First-principles data

Q: What does optB88-vdW//rev-vdW-DF2 give for the dissociation of adsorbed CpH into adsorbed Cp and H on the Si-terminated NiSi₂(111) surface (remark: not checked against measurements)?
A: The reaction energy with each species adsorbed separately is 0.31 eV.

Task: estimate the rev-vdW-DF2 result for the dissociation of adsorbed CHOH into adsorbed HCO and H on Mo(111) (remark: not checked against measurements).
Answer: reaction energy with each species adsorbed separately -0.85 eV

Task: estimate the rev-vdW-DF2 result for the reaction H2* → 2 H* on Ir(111) precovered with 1.2 (MeCp) per nm² (1.61 nm² surface supercell) (remark: not checked against measurements).
Answer: reaction energy with each species adsorbed separately -0.77 eV

Q: What does HSE06-D3(BJ)//r2SCAN+rVV10 give for the reaction MoCl5 → MoCl4* + Cl* at a full inhibitor layer of 1,3-diisopropylimidazol-2-ylidene (bound by IiPr → IiPr*; 0.9 per nm²) on amorphous Al₂O₃ with 7.2×10¹⁴ OH/cm² (1.11 nm² surface unit cell) (remark: not checked against measurements; a product has no bond to the surface, and might desorb; a surface atom is drawn up, over an unknown barrier; one patch of a glass that a learned potential made; the slab has a lower form)?
A: The energy change of reaction from isolated reactants to adsorbed products is -2.70 eV.

Q: What does RPBE//rev-vdW-DF2 give for RuCl₄* + H* → RuCl₃* + HCl* on Ru(0001) (remark: this method puts whole depositions too far uphill)?
A: The reaction energy with each species adsorbed separately is 1.67 eV.

Task: estimate the optB88-vdW//rev-vdW-DF2 result for the reaction Ti(CH3CH(CH3)OH)(CH3CH(CH3)O)3(NH)* → Ti(CH3CH(CH3)O)3(NH)* + CH3CH(CH3)OH* on N/Ti-terminated TiN(100) (remark: this method puts whole depositions too far uphill).
Answer: reaction energy with each species adsorbed separately -0.07 eV

Task: estimate the optB88-vdW//rev-vdW-DF2 result for the reaction RhF* → Rh* + F* on Rh(111) precovered with 6.0 N per nm² (1.01 nm² cell) (remark: this method puts whole depositions too far uphill; the layer has a lower arrangement that the search missed).
Answer: reaction energy with each species adsorbed separately 0.38 eV

Task: estimate the rev-vdW-DF2 result for Al(C₂H₅)Cl₂(a) → Al(C₂H₅)Cl(a) + Cl(a) on CoAl(110)-Al/Co (remark: this method puts whole depositions too far uphill).
Answer: reaction energy with each species adsorbed separately -0.41 eV